tetragonal CaRh2Si2 [I4/mmm, tetragonal], r2SCAN structure by DFT-PBEsol → product of bulk resistivity and electron mean free path for current along a, with constant mean free path 18.5 ×10⁻¹⁶ Ω m², product of bulk resistivity and electron mean free path for current along c, with constant mean free path 12.9 ×10⁻¹⁶ Ω m², resistivity × mean free path (constant MFP, based on direction-averaged conductivity) 16.2 ×10⁻¹⁶ Ω m²
transition-state structure for vapor-phase formation of NH3 and SiCl(NH2)3 from HCl and Si(NH2)4, singlet path, step 2 of 2; second reactant: a molecular model of an amino group; surface modeled: silicon nitride by ωB97X-D3(BJ) → Si–Cl distance (bond formed in the reaction) 2.66 Å, Mayer bond order of the Si–Cl bond formed in the reaction 0.47
gas-phase dissociative ionization e⁻ + TMDSO → (CH3)2SiHOSiH(CH2)CH3⁺ (rearranged) + H + 2 e⁻, parent molecule: 1,1,3,3-tetramethyldisiloxane by r²SCAN-D4//ωB97X-D3(BJ) (remark: not checked against measurements) → thermochemical onset at 0 K 9.75 eV
Si0.5Ge0.5(001) 2×1 surface with spectator H adatoms away from the reaction site, its in-plane lattice fixed to that of Si (−2.0% strain), reaction SiH2Cl2(g) → SiH2Cl* + Cl* (dissociative adsorption; SiH2Cl goes to the Ge atom and Cl to the Si atom) at the two atoms of one dimer (bare Si and bare Ge), 2.36 nm² cell by r²SCAN+rVV10 (remark: one random arrangement of the alloy) → product-state bond length of the newly formed Si–Ge bond 2.37 Å, product-state bond length of the newly formed Cl–Si bond 2.08 Å
free-standing (110) slab of tetragonal (P42/nmc) Hf0.5Zr0.5O2 with 2 cation layers, indexed on a 3.6 × 3.6 × 5.2 Å cell, Hf and Zr in alternate planes, with 2 × (O replaced by 2 F) on each face per 26 Å² cell by HSE06 on r²SCAN+rVV10 geometries (remark: not checked against measurements; the film left that phase as it relaxed, and what it became depends on the search) → surface excess energy per unit area, averaged over the top and bottom surfaces and referenced to the crystal and free HF and H2O at 0 K -1.517 J/m², excess energy over the bulk monoclinic (P21/c) polymorph and free HF and H2O molecules at 0 K -1117.1 meV per cation, absolute vacuum-level difference between the two surfaces 0.00 eV
elementary step *Al(CH3)2 + *MoO2Cl2 → *Al(CH3)2Cl + *MoO2Cl on the Mo(321) surface by harmonic transition-state theory on r²SCAN+rVV10//rev-vdW-DF2 (remark: the same calculation in rev-vdW-DF2 missed its lab check on barriers; the barrier may be too low, as DFT didn't follow the whole path; a much lower path may exist) → log₁₀(k_1/s⁻¹), forward step, per site with θ = 1 for each adsorbed reactant, T = 200 °C -10.2, log₁₀(k_1/s⁻¹), forward step, per site with θ = 1 for each adsorbed reactant, T = 300 °C -6.2, log₁₀(k_1/s⁻¹), forward step, per site with θ = 1 for each adsorbed reactant, T = 400 °C -3.3, log10 of the reverse reaction rate per site in s⁻¹ at unit coverages and 300 °C -5.0
Ti atom occupying an Ta site in amorphous Ta4N5, mean over sites by PBEsol on r²SCAN geometries (remark: not checked against measurements; a learned potential made the glass) → substitution energy with bulk Ti and bulk Ta as reference states -1.04 eV
wurtzite-type GaN with indium substituted on 8.33% of the cation sites, (0001) film at -3% biaxial strain, one quasi-random Ga44In4N48 cell by DFT (r2SCAN) (remark: not checked against measurements) → thickness-mode electromechanical coupling coefficient kt² 0.5 %